gaseous TaCl4(NHMe), name: tetrachloro(methylamido)tantalum
functional: binary-encounter-Bethe (BEB) theory on Hartree-Fock orbitals with an ωB97M-V threshold
remark: not checked against measurements; Hartree-Fock's electronic state may differ from DFT's
σ_max (total electron-impact ionization): 20.4 Å²
electron kinetic energy at the ionisation cross-section peak (E_peak): 74 eV